Computed values

In-site Zn in InAlBi2 in I-42d (1 in every 8 substituted) was studied in PBEsol+D3(BJ) (remark: doubtful: it includes the strain energy of another functional's geometry), where its substitution energy equals 0.7 eV. Within DFT (r2SCAN), Fe-site Mn in FePd5Au2 in I4/mmm (1 in every 4 substituted) is found to have a unit-cell parameter a of 5.657 Å, a lattice parameter c of 7.685 Å, an avg. dopant–NN distance (12 neighbors) of 2.816 Å and a relative variation of the volume per atom of 0.366 %. Within hybrid DFT (HSE06), a slab cut parallel to the (100) plane of Ir4Al (roughly 9 Å in thickness, a {310} face of the cubic parent, outermost iridium substituted with platinum) is found to have a calculated bandgap of 0.0 eV. Within hybrid DFT (HSE06), a neutral O interstitial in Ca2Ir4NiP3 in P-4m2 (30-atom supercell, elemental reference states) (remark: doubtful: it includes the strain energy of another functional's geometry) is found to have an E_f of -0.4 eV.